{"formula": "Ba2AgGa7", "sg": "P-4m2", "xc": "r2SCAN", "modulus of elasticity in shear [GPa]": 30, "E-modulus [GPa]": 76}